Simulation summary

NbFe2Pt (P4/mmm) was studied in r²SCAN, where its Nb 4d orbital occupancy per atom equals 4.3, its E_F-referenced center of mass of the occupied Nb 4d partial DOS equals -3.38 eV, its Fe 3d orbital occupancy per atom equals 6.8, its E_F-referenced center of mass of the occupied Fe 3d partial DOS equals -2.54 eV, its Pt 5d orbital occupancy per atom equals 8.9 and its E_F-referenced center of mass of the occupied Pt 5d partial DOS equals -4.57 eV.